With r2SCAN+rVV10, we obtain for tetrakis(ethylmethylamido)hafnium adsorbed on OH-terminated monoclinic HfO2(-111) (2.3 terminal and 2.3 bridging OH nm⁻²) (in-plane cell area 1.31 nm²) a shortest distance from the molecule's N to the surface's Hf of 2.31 Å, a shortest distance from the molecule's Hf to the surface's O of 2.39 Å, an elongation of the molecule's most stretched Hf-N bond on adsorption of 11 % and a net Bader charge of the adsorbed molecule of 0.14 e.